hybrid DFT (HSE06) run on Si2N2O (space group Cmc2_1), V_O, spin magnetic moments of 1 and 0 μB in charge states -1 and -2, respectively (remark: a lower electronic state was found; such barriers missed their lab check, and real ones can be far lower) finished: classical barrier for electron capture at charge state -1 (configuration-coordinate diagram) = 0.18 eV, ΔEb for e⁻ capture (Marcus), initial charge state -1 = 0.19 eV
RPBE//rev-vdW-DF2 run on the reaction WCl5* + Zn* → WCl4* + ZnCl* on W(110) (remark: only an estimate, as no saddle converged) finished: transition-state energy relative to the separately adsorbed reactants = 0.06 eV
LAK + Boltzmann transport with a constant mean free path run on Lu-Au compound Lu2Au (space group Pnma), at the r2SCAN equilibrium geometry, lattice constants ordered b < a < c (remark: the same calculation in r2SCAN missed its lab check; the mean Hall coefficient's sign depends on the scattering that is assumed) finished: ordinary Hall effect (OHE) coefficient in a weak a-axis magnetic field at 295 K (negative for electrons) = 8.23 ×10⁻¹⁰ m³/C, ordinary low-field Hall coefficient RH for B ∥ b at 295 K (negative for electrons) = -20.1 ×10⁻¹⁰ m³/C, 295 K low-field ordinary Hall coefficient (B along c, electrons negative, holes positive) = 8.29 ×10⁻¹⁰ m³/C, 295 K ordinary Hall coeff. (low field, avg. over directions, − for electrons, + for holes) = -1.20 ×10⁻¹⁰ m³/C
PBE0-D3(BJ)//ωB97X-D3(BJ) run on the gas-phase dissociative electron attachment e⁻ + SiMe3(dmp) → SiMe2(dmp)⁻ + CH3, dmp: 3-dimethylaminopropyl (remark: not checked against measurements) finished: minimum energy thermochemically required for the reaction at 0 K = 2.97 eV
transition-state theory on r2SCAN+rVV10 run on compacted amorphous SiO2, one Xe atom, at one supercell's bottleneck, ringed by 8 Si and 8 O atoms and centred 1.76 Å from the nearest atom of the empty host, with a closest Xe–O contact of 2.69 Å (remark: not checked against measurements; the glass is a bond-switching model; uncertain by an order of magnitude or more; a real film may be far more permeable) finished: log_10 of the 25 °C dilute-gas permeability through that cell, expressed in mol s⁻¹ m⁻¹ Pa⁻¹ = -68.2, log_10 of the 200 °C dilute-gas permeability through that cell, expressed in mol s⁻¹ m⁻¹ Pa⁻¹ = -48.4, log_10 of the 400 °C dilute-gas permeability through that cell, expressed in mol s⁻¹ m⁻¹ Pa⁻¹ = -38.4, log_10 of the 900 °C dilute-gas permeability through that cell, expressed in mol s⁻¹ m⁻¹ Pa⁻¹ = -28.2
rev-vdW-DF2 run on the reaction Ru(PF2)(PF3)* → Ru(PF3)* + PF2* on Ru(0001) finished: TS Ru···P distance (bond cleavage) = 2.67 Å, ν_imag of the transition state (magnitude, slab frozen) = 12 cm-1, Bader charge on the adsorbate in the transition state (net) = -0.32 e, zero-point energy correction to the forward activation energy = -0.02 eV
DFT (PBEsol) run on C (space group Fd-3m), pure shear stress on the (111) plane in the [1-10] direction (remark: not checked against measurements) finished: engineering shear strain at peak shear stress = 28 %
RPBE//r2SCAN+rVV10 run on bare Mo(110), reaction WF6 → WF5* + F* (dissociative adsorption), 1.12 nm² cell (remark: not checked against measurements; other bonds change too) finished: reaction energy from separated reactants to product = -1.79 eV
DFT (PBEsol) run on anatase TiO2 with 1 Ca for Ti and 2 F for O in 16 formula units, lowest arrangement found, stress-free, space group P-4m2, the ideal anatase cell's axes a ≤ b (remark: the same calculation in r2SCAN+rVV10 missed its lab check) finished: soft-mode frequency along the a axis = 160 cm-1, soft-mode wavenumber along b = 160 cm-1, soft-mode frequency along the c axis = 257 cm-1, fraction of the a-axis ionic permittivity due to the soft mode = 0.10, soft-mode share of the b-axis lattice permittivity = 0.10, soft-mode fraction of the ionic dielectric constant along c = 0.11
ωB97M-V/SMD//B3LYP-D4 run on aqueous-phase reaction between HF and Zr(OH)3(OZrF3) forming ZrF4 and Zr(OH)4, purely implicit solvation in pure water, undissociated molecules at 1 M (remark: checked against only a few measurements; the continuum hydrates HF too weakly) finished: free energy of reaction ΔGr (T = 25 °C) = -32.4 kJ mol⁻¹, ΔrE (electronic) = -16.4 kJ mol⁻¹
r2SCAN+rVV10 run on shorted Hf0.5Zr0.5O2 FeCAP (Pca21 phase, (001) orientation) with TaN(110) on both sides, 8 cation layers, ordered alloy, rock-salt TaN strained to match the film, abrupt interfaces, single domain, polarization referenced to cubic fluorite (remark: not checked against measurements) finished: out-of-plane electric field Ez inside the film (negative if antiparallel to P) = -3.8 MV/cm
DFT (LDA) run on O-deficient, Ba-doped monoclinic HfO2 (P21/c), 3.12% of cation sites holding Ba and 1.56% of O sites empty for charge neutrality, in-plane cell vectors of the polar phase's (111) plane scaled by +1% biaxial strain, own orientation of lowest energy, one special quasi-random Hf31BaO63 cell (remark: not checked against measurements) finished: mean static relative permittivity at constant strain = 18.6, static permittivity normal to the film at fixed strain, with its long axis at about 55° to the film's normal, its twofold axis at about 55° to the film's normal and the normal within its obtuse angle = 20.1, average high-frequency dielectric constant ε∞ = 5.15, ε_min^S (static, smallest principal value) = 16.2, intermediate principal clamped static permittivity ε^S = 19.2, maximum principal static dielectric constant, strain-clamped = 20.4
r2SCAN on PBEsol geometries run on IrAl (space group Pm-3m), randomly placed interstitial H atoms, 6.1 per 100 lattice sites (remark: a cell changed shape, which a film might not allow; not fully relaxed) finished: DOS at EF = 0.26 states/(eV atom)
HISS run on zinc-blende SiGe (space group F-43m), vacancy of Ge next to interstitial F, an ordered alloy, net spin 2 μB at charge -1 and 1 μB at charge -2 (remark: the spin is unsure; such values missed their lab check) finished: ΔE_rel at q = -1, initial geometry q = -2 = 0.17 eV, Huang–Rhys factor in charge state -1, starting from the geometry of charge state -2 = 17, 1D effective phonon energy ħΩ, charge -1, -1/-2 CCD = 10 meV, ΔE_rel at q = -2, initial geometry q = -1 = 0.20 eV, Huang–Rhys factor in charge state -2, starting from the geometry of charge state -1 = 15, 1D effective phonon energy ħΩ, charge -2, -1/-2 CCD = 13 meV
DFT (r2SCAN) run on gallium arsenide GaAs (space group F-43m), sheared along [11-2] on the (111) plane with hydrostatic pressure held at 4 GPa, remaining stresses relaxed, stress and strain referenced to the hydrostatically compressed crystal finished: shear stress based on instantaneous area at a shear strain γ of 21% = 5.42 GPa, shear stress based on instantaneous area at a shear strain γ of 24.5% = 5.73 GPa, shear stress based on instantaneous area at a shear strain γ of 28% = 5.86 GPa, shear stress based on instantaneous area at a shear strain γ of 31.5% = 5.92 GPa, shear stress based on instantaneous area at a shear strain γ of 35% = 5.85 GPa, shear stress based on instantaneous area at a shear strain γ of 38.5% = 5.73 GPa
hybrid DFT (HSE06) run on an O vacancy holding one H in amorphous InGaZnO4 of low density (4.75 g/cm³), mean over 3 sites with 3 In around the site (remark: a learned potential made the glass; not checked against measurements) finished: reaction energy per H atom for vacancy filling by H2 gas (negative if favourable), vacancy charge 0 empty and +1 filled, EF at the conduction band minimum = 0.13 eV, reaction energy per H atom for vacancy filling by H2 gas (negative if favourable), vacancy charge +2 empty and +1 filled, EF at the conduction band minimum = -1.15 eV
rev-vdW-DF2 with HSE06 band edges run on rhombohedral BaTiO3, Cl_i, using elemental reference phases for the atomic chemical potentials (remark: a lower state may be missing; the guest may have taken a host atom's site; not checked against measurements) finished: formation energy with the Fermi level at midgap = 3.44 eV, favored charge state for the Fermi level at the gap center = 1 e
B3LYP-D4/C-PCM run on the intermediate in the aqueous cleavage of the Ge-O bond of Ge(GeH3)3-OH (a cluster model of germanium) by HF with H3O⁺, 3 further explicit waters, etchant at 1 mol/L, its parts already together, associative path; at this point: adduct finished: Ge–O_LG distance (LG: leaving group) = 2.488 Å, Ge–F distance to the incoming group = 1.956 Å, angle of the new bond relative to the bond to the leaving group = 178 degrees
r2SCAN+rVV10//rev-vdW-DF2 run on reaction Ti(N(CH3)2)2Cl2(g) + 3 SiH2Cl2(g) → TiSi2(s) + 2 CH3NCH2(g) + SiCl2(g) + H2(g) + 6 HCl(g) (remark: this method missed its lab check, putting depositions too far uphill) finished: reaction energy (electronic) = 9.71 eV, Gibbs free energy of reaction at 200 °C and 1 bar partial pressure of each gas = 5.48 eV, Gibbs free energy of reaction at 300 °C and 1 bar partial pressure of each gas = 4.71 eV, Gibbs free energy of reaction at 400 °C and 1 bar partial pressure of each gas = 3.93 eV
DFT (r2SCAN) run on the Σ9 (114)[1-10] symmetric tilt grain boundary in rock-salt TiN (remark: not checked against measurements) finished: work of separation per unit area = 2.17 J m-2
r2SCAN ΔSCF run on amorphous In-Ga-Zn-O (In:Ga:Zn = 2:1:1), Zn atom (neighbours O at 1.94, 1.94, 2.00 and 2.00 Å; nearest metal Ga at 3.02 Å), defect-free quenched configuration #1 (remark: not checked against measurements; a learned potential made the glass) finished: Zn 2p core-level binding energy shift relative to the Zn average in the defect-free film = -0.49 eV
CCSD(T)//ωB97X-D3(BJ) run on gas-phase ion-pair formation e⁻ + BMe(NEt2) → BMe⁺ + NEt2⁻ + e⁻ (remark: not checked against measurements) finished: minimum energy thermochemically required for the reaction at 0 K = 12.16 eV
r2SCAN ΔSCF run on zinc oxide ZnO, Ga_Zn-Mg_Zn complex, charge +1, atom: O with 1 Ga at 1.88 Å, 1 Mg at 2.00 Å and 2 Zn at 2.03 Å, 1.9 Å from the defect (remark: such values missed their lab check) finished: O 1s core-level shift relative to the perfect crystal = 1.04 eV, initial-state O 1s binding-energy shift with respect to the pristine crystal = 0.82 eV, screening contribution to the O 1s binding-energy shift with respect to the pristine crystal = 0.22 eV
r2SCAN+rVV10 with HSE06 band edges run on As2Se3 (space group C2/m), Mg_i, under the most favourable growth conditions for the dopant, Δμ_Mg = -2.74 eV relative to the elemental phase (remark: a lower state may be missing; not checked against measurements) finished: formation energy in the +2 charge state with the Fermi level at the valence band maximum = 0.12 eV, formation energy in the 0 charge state with the Fermi level at the valence band maximum = 2.18 eV, formation energy with the Fermi level at midgap = 1.18 eV
ωB97X-D3(BJ) run on transition state of the gas-phase abstraction Ru(CH2CHCHCH2)(PhEt) + Cl → Ru(cyclo[C(CH2CH2)CHCHCHCHCH])(CH2CHCHCH2) + HCl, doublet path; PhEt: ethylbenzene finished: magnitude of ν_imag = 960 cm-1, net charge of the first reactant fragment from Hirshfeld population analysis = 0.19 e, net spin population on the first reactant fragment = 0.66
r2SCAN+rVV10 run on RP Sr3Ti2O7, (001)-oriented film under -1% biaxial strain, space group I4/mmm (remark: not checked against measurements) finished: mean bond distance around Sr = 2.681 Å, shortest Sr bond length = 2.480 Å, effective number of nearest neighbors around Sr = 9.8, maximum atomic displacement of Sr relative to its ideal position = 0.03 Å, mean bond distance around Ti = 1.941 Å, shortest Ti bond length = 1.926 Å
transition-state theory on rev-vdW-DF2//r2SCAN+rVV10 run on otherwise clean Ge(001)-2×1 under −1.5% in-plane strain, reaction H* + H* → H2(g) (recombinative desorption) at neighbouring atoms of two dimers in one row (Ge-H and Ge-H), 2.48 nm² surface cell (remark: r2SCAN+rVV10 missed its lab check on barriers) finished: log10[k(300 °C)/s⁻¹] = 3.4, log10[k(400 °C)/s⁻¹] = 4.9, log10[k(500 °C)/s⁻¹] = 6.0
HSE06 + transition-state theory with a kT/h prefactor run on regular Si-N bond near the interface of Si3N4 on Si(001), 0.5 Å into the Si from interface 1, total charge 0, reaction: Si-N + H2 → Si-H + H-N (remark: one path at one site in one model; not checked against measurements) finished: log10(kf/s⁻¹) with zero-point energy correction at 125 °C = -5.2, log10(kf/s⁻¹) with zero-point energy correction at 400 °C = 2.4, common logarithm of the zero-point-corrected back-reaction rate in s⁻¹ at 125 °C = -5.6, common logarithm of the zero-point-corrected back-reaction rate in s⁻¹ at 400 °C = 2.2
HSEsol run on cuprite (Cu2O), V_Cu-V_Cu complex, minimum-energy configuration at every charge state (remark: the supercell may bias an open shell's anisotropy; not checked against measurements) finished: P_min (q = 0), lowest principal value of the elastic dipole tensor Pij (P > 0 for expansion) = -14.6 eV, intermediate eigenvalue of the elastic dipole tensor in charge state 0 (positive for lattice expansion) = -12.8 eV, elastic dipole tensor, max. principal value (q = 0, > 0 for expansion) = -12.2 eV
harmonic transition-state theory on r2SCAN+rVV10//rev-vdW-DF2 run on surface reaction CHC(CH)N(a) → CHCCH(a) + N(a) on the Si termination of CoSi2(111) in the presence of 16.1 preadsorbed Si atoms per nm², surface cell area 1.12 nm² (remark: the same calculation in rev-vdW-DF2 missed its lab check on clean surfaces' barriers) finished: log10 of the forward rate constant in s⁻¹ at 200 °C = 2.9, log10 of the forward rate constant in s⁻¹ at 300 °C = 4.8, log10 of the forward rate constant in s⁻¹ at 400 °C = 6.1
ωB97M-V/SMD//B3LYP-D4 with 12 explicit outer waters run on the aqueous equilibrium [Hf(OH)2(H2O)6]²⁺ + HF ⇌ [HfF(OH)(H2O)5]²⁺ + 2 H2O (remark: not checked against measurements, and ωB97M-V/SMD's mean absolute error on binding constants is 1.8 log units) finished: logarithm of the equilibrium constant (log_10 K) at 25 °C = 9.6, ΔrG° at 25 °C = -54.9 kJ mol⁻¹
hybrid DFT (HSE06) run on β-MoSi2 (space group P6222), interstitial Cu (remark: an unsure finite-size correction; a lower state may be missing; a less sure level; less sure for a partly filled d or f shell; this method missed its lab check) finished: (+1/0) donor level above the valence band = 0.51 eV, (+1/0) donor level below the conduction band = 0.02 eV